crystal	space group	functional	remark	result
ZrRuP2	Cm	r²SCAN+rVV10	-	density 6.44 g/cm³; energy above competing phases 238 meV/atom; cohesive energy 5.82 eV/atom; states at Fermi level 0.44 per eV per atom
Li5AsO	C2/m	r²SCAN+rVV10	-	formation energy -1.30 eV per atom
W18Hg5O54	Cm	HSE06 hybrid DFT	-	volume 14.2 Å³ per atom
W4S9	R3m	r²SCAN+D4	-	volume 21.1 Å³ per atom
Te2SO3	P21	r²SCAN+rVV10	-	density 4.81 g/cm³; energy above competing phases 43 meV/atom; cohesive energy 3.63 eV/atom
In2VO5	Pna21	r²SCAN+U	the magnetic order is undecided	largest atomic moment 0.75 μB; magnetisation 0.12 T; lead of parallel spins over the best other order 1 meV per magnetic atom
Mn3C2N	P-6m2	r2SCAN meta-GGA	-	volume 8.3 Å³ per atom
Pt5NiSb	P4/mmm	r2SCAN meta-GGA	-	volume 16.5 Å³ per atom